Formula & Space group & Case & Functional & Remark & Result & expt. \\
\hline
YTe3 & P21/m & - & r2SCAN+rVV10 & - & shear modulus 12 GPa; Young's modulus 31 GPa & - \\
orthorhombic Cu₃TaSe₂S₂ & Cmm2 & - & r2SCAN meta-GGA & - & volume 22 Å³/atom & - \\
triclinic CuNiF₆ & P1̄ & - & r2SCAN+U & - & net magnetic moment 0.1 μB/atom & - \\
orthorhombic Nd₂B₅C₃ & Amm2 & - & r2SCAN meta-GGA & - & phonon-limited resistivity at 300 K along the best direction in r2SCAN 17.73 μΩ cm; ratio of the highest to the lowest resistivity by direction in r2SCAN 1.13; phonon-limited resistivity at 77 K by Ziman's formula in r2SCAN 1.83 μΩ cm; rise of the phonon-limited resistivity with temperature at 300 K 0.476 % per K; Drude lifetime of the electrons at 300 K in r2SCAN 18.2 fs; plasma energy in r2SCAN 3.80 eV & - \\
tetragonal BaPdF₄ & P4₂/mmc & element: F & an NMR calculation (GIPAW in r2SCAN-L) & - & span of ¹⁹F's shielding 488 ppm & - \\
trigonal Nb₃W₂S₁₀ & P3̄m1 & - & r2SCAN meta-GGA & - & net magnetic moment 0.0 μB/atom & - \\
Ga5Sb4P & I-4 & temperature: 900, bands: hse06, carriers: electrons, doping: 19 & perturbation theory (r2SCAN) & - & electronic permittivity, as AMSET was given it 14.2 & - \\
orthorhombic copper gallium disulfide (CuGaS₂) & Pna2₁ & bands: hse06, direction: fastest, kelvin: 300, field: 100, length: 50 & ensemble Monte Carlo (on r2SCAN's valleys corrected by HSE06) & - & mean velocity of electrons over their first 50 nm at 100 kV/cm 2.82 10⁷ cm/s; electron mobility along the field by Monte Carlo 1000 cm²/(V s) & - \\
Hf3Mo & Fm-3m & - & r2SCAN meta-GGA & - & largest atomic moment 0.43 μB; magnetisation 0.14 T; size of the spin polarisation at Fermi level 15 % & - \\
monoclinic Zr₄O₅N₂ & C2/c & - & r2SCAN meta-GGA & - & bulk modulus 223 GPa & - \\
monoclinic Gd₂CoIrB₄ & P2₁/m & - & r2SCAN+rVV10 & - & density 10.39 g/cm³; energy above competing phases 48 meV/atom; cohesive energy 6.40 eV/atom & - \\
K3TlZn2Si2Te8 & P222 & (120) surface & r2SCAN meta-GGA & perhaps lowered by a distortion & surface energy 0.3 J/m2 & - \\
orthorhombic KAuS & Pnma & - & HSE06 hybrid DFT & - & calculated band gap 2.9 eV & - \\
CeMg2Si2-type BaPd₂As₂ & - & - & r2SCAN meta-GGA & - & resistivity at 300 K of a square wire 8 nm wide in r2SCAN 37.3 μΩ cm & - \\
rhombohedral thallium indium diselenide (TlInSe₂) & R3m & temperature: 300, bands: hse06, doping: 19 & r2SCAN's bands fitted to HSE06's (with spin-orbit coupling) & - & band gap of the bands used, in HSE06 with spin-orbit coupling, negative for an overlap 0.57 eV & - \\
monoclinic TiTa₃C₂ & Pm & - & r2SCAN meta-GGA & - & density 12.51 g/cm³; energy above competing phases 64 meV/atom; cohesive energy 7.91 eV/atom; states at Fermi level 0.61 per eV per atom & - \\
K2Se3 & Cmc21 & - & HSE06's gap, shifted by Allen-Heine-Cardona theory (r2SCAN) and a learned potential's expansion (of a structure that only it relaxed) & - & band gap at 300 K, with r2SCAN's phonons 1.24 eV & - \\
cubic ZrAuTl & F4̄3m & - & r2SCAN meta-GGA & - & shear modulus 47 GPa; Young's modulus 123 GPa & - \\
tetragonal ordered AgIn₀.₅Ga₀.₅Te₂ & I4̄ & temperature: 300 & derived from AMSET without the carriers' screening of phonons (r2SCAN's bands fitted to HSE06's, with spin-orbit coupling), and from the phonons' Boltzmann equation (r2SCAN+rVV10) & - & peak figure of merit with electrons at 900 K for the lattice scaled from 300 K 1.05 & - \\
orthorhombic CaAlSi & Pnma & - & r2SCAN meta-GGA & - & calculated band gap 0.0 eV & CaAlSi (phase not stated): band gap = 0 eV (a metal, no gap) \\
orthorhombic Cs₄OCl₂ & Cmmm & - & r2SCAN+rVV10 & - & shear modulus 5 GPa; Young's modulus 14 GPa & - \\
tetragonal Cd₂SbI & I4̄2d & (110)-oriented surface & r2SCAN+rVV10 & perhaps lowered by a distortion & surface energy 0.3 J/m2 & - \\
trigonal La₄OsCI₂ & P3̄m1 & - & r2SCAN meta-GGA & - & volume 30 Å³/atom & - \\
hexagonal Mg₂HfB₆ & P6/mmm & - & r2SCAN meta-GGA & - & density 5.53 g/cm³; energy above competing phases 22 meV/atom; cohesive energy 5.67 eV/atom; states at Fermi level 0.19 per eV per atom & - \\
tetragonal TlAgI₂ & I4/mcm & - & DD-r2SCANH with spin-orbit coupling & - & calculated band gap 2.2 eV & - \\
rhombohedral Sn₂AsTe & R3̄m & - & r2SCAN, from the Fermi surface & - & mean plasma frequency 6.28 eV & - \\
orthorhombic ordered Ge₀.₂₅Si₀.₇₅C & Pmc2₁ & - & HSE06 hybrid DFT & - & calculated least direct gap 3.53 eV; density 3.99 g/cm³; energy above competing phases 107 meV/atom & - \\
monoclinic ZrTi₃N₃ & Cm & spin-orbit: if heavy & linear response in r2SCAN & - & electron-phonon coupling λ 0.46 & - \\
tetragonal BaLa₂Sc₂Ru₂As₂O₅ & I4/mmm & (001)-oriented surface & r2SCAN meta-GGA & - & surface energy 1.0 J/m2 & - \\
orthorhombic BaSnIr₂O₆ & Cmcm & (001)-oriented surface & r2SCAN meta-GGA & may be polar & surface energy 1.2 J/m2 & - \\
orthorhombic Ra₂Si₅N₈ & Pmn2₁ & temperature: 300 & Boltzmann equation in PET-MAD, on a structure that the potential relaxed and DFT didn't & - & mean lattice thermal conductivity at 300 K by the Boltzmann equation in a learned potential 7.72 W/(m K); mean lattice thermal conductivity with one isotope of each element at 300 K by the Boltzmann equation in a learned potential 7.76 W/(m K); mean width of the phonons, as a share of their frequency, at 300 K by the Boltzmann equation in a learned potential 0.75 %; share of the lattice thermal conductivity that is tunnelling between modes at 300 K by the Boltzmann equation in a learned potential 5.47 %; share of the heat-carrying phonons' scattering that is by four-phonon collisions at 300 K by the Boltzmann equation in a learned potential 4.4 %; free path beyond which half of the heat is carried at 300 K by the Boltzmann equation in a learned potential 73.1 nm & - \\
tetragonal HfBi & P4/nmm & - & r2SCAN meta-GGA & - & density 11.74 g/cm³; energy above competing phases 13 meV/atom; cohesive energy 4.56 eV/atom; states at Fermi level 0.55 per eV per atom & - \\